SiF$_4$ on clean Ta-terminated θ-TaN(0001), adsorbed without dissociation, 1.12/nm² by vdW-DF2 (remark: the surface is metastable, as it has a lower form; at best metastable, as a reacted form is lower in r2SCAN+rVV10) => shortest bond from adsorbate F to surface Ta 2.25 angstrom